Calculated properties

B2 PdCu, Al dopant on a Pd site, 1 out of 16 by PBEsol => average DOS within approximately ±0.4 eV of the Fermi level 0.599 states/eV per atom
ZrTiPd (P4/mmm), neutral Zr vacancy, 54 atoms per supercell by LDA => average DOS within approximately ±0.4 eV of the Fermi level 0.903 states/eV per atom
CsNi2F6 (I41/amd) by BEEF-vdW => average DOS within approximately ±0.4 eV of the Fermi level 0.272 states/eV per atom, electron spin polarization in an energy window around E<sub>F</sub> 47.06 %, largest atomic spin magnetic moment 1.274 μ_B
Sr<sub>2</sub>Pt<sub>3</sub>Ga<sub>4</sub>Sn (P-4m2), Ca dopant on a Sr site, 1 out of 8 by PBEsol => average DOS within approximately ±0.4 eV of the Fermi level 0.456 states/eV per atom
HfTaV<sub>2</sub>Ge<sub>2</sub> (P4mm), neutral Hf vacancy, 24 atoms per supercell by PBEsol => average DOS within approximately ±0.4 eV of the Fermi level 0.534 states/eV per atom
CaSc<sub>2</sub>In<sub>9</sub> (P4/mmm), neutral Ca self-interstitial, 24 atoms per supercell by HISS => average DOS within approximately ±0.4 eV of the Fermi level 0.358 states/eV per atom
Pt<sub>8</sub>Au (I4/mmm) by r2SCAN+SOC => average DOS within approximately ±0.4 eV of the Fermi level 1.271 states/eV per atom
V2Ir3Al (P4/mmm) by optB88-vdW => average DOS within approximately ±0.4 eV of the Fermi level 0.781 states/eV per atom
CsCl-type RhIn (Pm-3m), Cd dopant on a Rh site, 1 out of 16 by LDA => average DOS within approximately ±0.4 eV of the Fermi level 0.519 states/eV per atom
HfW4O12 (I4/mmm), Mo substituting for W, 1 in 16 by r2SCAN+SOC => average DOS within approximately ±0.4 eV of the Fermi level 0.295 states/eV per atom
MnRuBi<sub>2</sub>P<sub>2</sub> (Pm) by HSE06 => average DOS within approximately ±0.4 eV of the Fermi level 0.206 states/eV per atom, electron spin polarization in an energy window around E<sub>F</sub> 47.55 %, largest atomic spin magnetic moment 3.802 μ_B
Hf<sub>5</sub>TaRu<sub>6</sub> (Immm), neutral Ru-on-Hf antisite (site 2 of 3), 24 atoms per supercell by PBEsol => average DOS within approximately ±0.4 eV of the Fermi level 0.536 states/eV per atom
MgYZn<sub>4</sub> (P6/mmm), Sn dopant on a Mg site, 1 out of 6 by r2SCAN-L => average DOS within approximately ±0.4 eV of the Fermi level 0.437 states/eV per atom
Ta<sub>3</sub>Nb<sub>4</sub>N<sub>7</sub> (I4/mmm) by optB88-vdW => average DOS within approximately ±0.4 eV of the Fermi level 0.438 states/eV per atom
MgAg2Ga5 (Pbam), Zn substituting for Ga (site 2 of 3), 1 in 20 by PBEsol => average DOS within approximately ±0.4 eV of the Fermi level 0.328 states/eV per atom
rutile iridium dioxide by PBEsol => average DOS within approximately ±0.4 eV of the Fermi level 0.462 states/eV per atom, G<sub>H</sub> 104.5 GPa, E<sub>VRH</sub> 280.8 GPa, elastic stiffness coefficient c<sub>11</sub> 334.3 GPa, elastic stiffness coefficient c<sub>12</sub> 280.5 GPa, elastic stiffness coefficient c<sub>13</sub> 217.4 GPa
AlB2-type hafnium diboride by vdW-DF3-opt2 => average DOS within approximately ±0.4 eV of the Fermi level 0.095 states/eV per atom
InGa<sub>3</sub>N<sub>2</sub>As<sub>2</sub> (Pm), neutral Ga vacancy (site 1 of 3), 32 atoms per supercell by r²SCAN => average DOS within approximately ±0.4 eV of the Fermi level 0.125 states/eV per atom
NaUO<sub>4</sub> (R-3m), neutral U vacancy, 24 atoms per supercell by PBEsol (remark: doubtful) => average DOS within approximately ±0.4 eV of the Fermi level 0.559 states/eV per atom, electron spin polarization in an energy window around E<sub>F</sub> -8.81 %, net spin magnetisation per cell 7.695 μ_B
SrPdCuGe2 (I-4m2, #119), Zn_Ge, 1/10 substitution by PBEsol => average DOS within approximately ±0.4 eV of the Fermi level 0.454 states/eV per atom
ZrPd6Si4 (P-6m2), Cd substituting for Pd (11-fold site), 1 in 36 by HISS => average DOS within approximately ±0.4 eV of the Fermi level 0.282 states/eV per atom
IrRh<sub>6</sub>Zn (P4/mmm), Cu dopant on a Rh site (next to 4 Ir and 8 Rh), 1 out of 24 by HSE06 => average DOS within approximately ±0.4 eV of the Fermi level 0.602 states/eV per atom
Hf<sub>4</sub>Co<sub>7</sub>Si<sub>6</sub> (Im-3m) by revTPSS => average DOS within approximately ±0.4 eV of the Fermi level 0.508 states/eV per atom
Pd8InSn2 (Immm), neutral Pd-on-Sn antisite, 33-atom cell by HSE06 => average DOS within approximately ±0.4 eV of the Fermi level 0.299 states/eV per atom